## silicon carbide (SiC) (P3m1)
rSCAN results
calculated band gap: 0.90 eV
experimental value: SiC (4H, P63mc): band gap = 3.26 eV (indirect)

## ordered Mg₀.₂₅Cd₀.₅Zn₀.₂₅S (P3m1), +1.6% uniaxial deformation along [112̄0], cell otherwise fixed
LDA results
calculated smallest direct gap: 1.135 eV

## ordered Zn₀.₅Cd₀.₅CO₃ (R3̄)
LDA results
mean electron mass: 0.74 electron masses

## ordered AlSe₀.₅S₀.₅ (Pmn2₁)
PET-OMat-S (machine-learned potential) results
volume: 25.3 Å³ per atom

## Gd-Co-Ga-Al compound Gd₂CoGa₄Al₄ (P4/mmm)
PBE results
net moment: 1.25 μB per atom

## NiTi2 (Fm-3m)
rSCAN results
calculated band gap: 0.00 eV

## ordered ZrGe₀.₅Si₀.₅O₄ (I4̄)
PBEsol results
volume: 10.1 Å³ per atom

## aluminum nitride (AlN) (P6₃/mmc), uniaxial strain ε = +1.5% along [112̄0]
MEAM (force field) results
energy relative to the unstrained cell: 2.581 meV/atom
uniaxial stress, positive in tension: 6.028 GPa

## CdZnSeTe (Pmm2), +2% biaxial strain in the (001) plane
rev-vdW-DF2 results
energy relative to the unstrained cell: 3.654 meV/atom
mean in-plane stress, positive in tension: 0.908 GPa

## ZrGe₃Si₂N₈ (C2), biaxial ε∥ = -1.5%, (001) plane
PBEsol results
mean electron mass: 0.37 electron masses

## titanium vanadium oxide (TiVO₄) (I4̄m2), under 16 GPa pressure
PBEsol results
volume: 9.9 Å³ per atom

## TaAl (P-6m2)
PBE results
density of states within about 0.2 eV of the Fermi level: 0.487 states/eV per atom
mean Fermi velocity: 5.861 10⁵ m/s
shear modulus (Hill average): 92.57 GPa
Young's modulus (Hill average): 231.6 GPa
energy relative to the CuPt type structure: -117.2 meV/atom